GFN1-xTB (tight binding) run on silver chloride (AgCl) (space group P63/mmc, hexagonal) finished: energy relative to the rock-salt phase = -11.66 meV/atom
revPBE run on WC-type NNb (remark: doubtful: it includes the strain energy of another functional's geometry) finished: energy relative to the rock-salt phase = -178.1 meV/atom
rev-vdW-DF2 run on GeTe (space group F-43m, cubic) finished: energy relative to the rock-salt phase = 322.4 meV/atom
LDA run on GeS (space group R3m, rhombohedral) finished: energy relative to the rock-salt phase = -2.11 meV/atom
r2SCAN run on CsCl-type ClLi finished: energy relative to the rock-salt phase = 304.2 meV/atom
PET-MAD-S 1.6 (machine-learned potential) run on LuS (space group P63/mmc) finished: energy relative to the rock-salt phase = 154.7 meV/atom